First-principles data

According to PW91+U, monoclinic Ti3VO8 (C2/m) has a net moment of 0.08 μB per atom. At the SCAN level, cubic CoPd (Pm-3m) shows a net moment of 1.20 μB per atom. Experiment gives CoPd (phase not stated) a saturation moment per atom of 1.16 μB. According to WC, monoclinic FeCo2Ni (P2/m) has a net moment of 1.59 μB per atom. According to WC, monoclinic NaCrO2 (C2/m) (at 4.5 GPa) has a net moment of 0.00 μB per atom. At the GGA-PBE level, orthorhombic Sc3Fe2Si3 (Cmcm) shows a net moment of 0.00 μB per atom. According to HSEsol, orthorhombic TiV2NbO8 (Cmmm) has a net moment of 0.25 μB per atom. According to GGA-PBEsol, hexagonal LaNi3B2 (P6/mmm) (on the lattice of LaRh3B2) has a net moment of 0.00 μB per atom. At the GGA-PBE level, Ru6Rh7Co (P3m1) (+1% biaxial strain in the (0001) plane) shows a net moment of 0.11 μB per atom. According to PBE+D3(BJ), hexagonal V2S3Se (P-6m2) (+1.5% biaxial strain in the (0001) plane) has a net moment of 0.27 μB per atom. According to revPBE, antiperovskite Mn3AlN (Pm-3m) has a net moment of 0.56 μB per atom. According to HSE, cubic La2TiCoO6 (Fm-3m) (remark: doubtful: a missing or small moment may come from starting with too little spin, or none) has a net moment of 0.10 μB per atom. According to PBE+U, Li2CoMnF7 (C2/m) has a net moment of 0.27 μB per atom.